DFT results

With r2SCAN, we obtain for NaCa2Se in P4/nmm a calculated E_gap of 0.00 eV.
With r2SCAN+rVV10, we obtain for Cd1 Li2 Si1 Te4 in I-4 an atomic volume of 30.5 Å³/atom.